First-principles data

[rev-vdW-DF2] reaction Mo((CH3)3CN)(N(CH3)2)* → Mo((CH3)3CN)* + N(CH3)2* on Mo/Si-terminated tetragonal MoSi2(110): Mo-N bond length in the transition state (breaking bond) = 3.04 Å, rigid-slab imaginary frequency at the first-order saddle point, given as a positive number = 150 cm⁻¹, net adsorbate charge at the transition state from Bader analysis = -0.78 e, ZPE difference between transition state and initial state = -0.06 eV
[rev-vdW-DF2] the reaction Mo(NH)I* → MoI* + NH* on Mo/N-terminated β-Mo2N(001) (remark: a lower path, on which other bonds change too, may exist): Mo-N bond length in the transition state (breaking bond) = 2.61 Å, rigid-slab imaginary frequency at the first-order saddle point, given as a positive number = 95 cm⁻¹, net adsorbate charge at the transition state from Bader analysis = -0.83 e, ZPE difference between transition state and initial state = -0.01 eV